First-principles data

Task: estimate the RPBE ΔSCF on r2SCAN+rVV10 geometries result for a surface Cu atom (bonded to 9 Cu, and to Ti of the adsorbate; 0.2 Å below the adsorbate-free surface's top heavy atom) beside intact adsorbed TiBr4 on bare Cu(111) slab (surface concentration Γ = 1.14 nm⁻²) (remark: its lab check passed, but had no case like this).
Answer: Cu 2p3/2 core-electron binding energy (CEBE) from E<sub>F</sub> on a scale anchored to one measured line 933.22 eV and ΔBE(Cu 2p3/2) vs. the substrate peak 0.41 eV